Computed values

Within RS-DDH, the magnesium zirconium oxide Mg2ZrO4 [C2/m, #12] is found to have a calculated band gap of 6.63 eV.
Within HLE17, Y2Sc6N [Fm-3m] is found to have a calculated band gap of 0.00 eV.
Within DFT-HSE06, the indium gallium aluminum phosphide InGaAl2P4 [P-42m, #111] (+2.4% strain along the [001] axis, no transverse cell relaxation) is found to have a calculated band gap of 2.18 eV.
Sn2GeC5 [Pm, #6] was studied in DFT-r2SCAN, where its calculated band gap equals 0.00 eV.